DFT results

At the r2SCAN meta-GGA level, KCa2TcN4 [Pmn21] shows a valence-band separation Ev1 − Ev2 of 0.00 eV.
According to r2SCAN+rVV10, Ba3AlP3 [P21/c] has a valence-band separation Ev1 − Ev2 of 0.00 eV.
According to r2SCAN+rVV10, C3H2N2O3 [P21/c] has a valence-band separation Ev1 − Ev2 of 0.00 eV.
According to r2SCAN+rVV10, Ba2AgP [R-3m] has a valence-band separation Ev1 − Ev2 of 0.09 eV.
At the r2SCAN meta-GGA level, Sr2ZnTeS5 [Cmc21] shows a valence-band separation Ev1 − Ev2 of 0.38 eV.
At the r2SCAN+rVV10 level, BaMgSe2 [Pnma] shows a valence-band separation Ev1 − Ev2 of 0.00 eV.
At the r2SCAN meta-GGA level, Ba3B10O17Br2 [C2/c] shows a valence-band separation Ev1 − Ev2 of 0.00 eV.
At the r2SCAN+rVV10 level, Sn4TeS3 [Pmn21] shows a valence-band separation Ev1 − Ev2 of 0.00 eV.
At the r2SCAN meta-GGA level, TlHgZrF7 [Cmcm] shows a valence-band separation Ev1 − Ev2 of 0.00 eV.
According to r2SCAN meta-GGA, Li4Zn(PO4)2 [P21/c] has a valence-band separation Ev1 − Ev2 of 0.00 eV.
According to r2SCAN+rVV10, Cs4BeSb2 [R-3m] has a valence-band separation Ev1 − Ev2 of 0.12 eV.
According to r2SCAN+rVV10, C38H30Ge2O2Pt [P-1] has a valence-band separation Ev1 − Ev2 of 0.82 eV.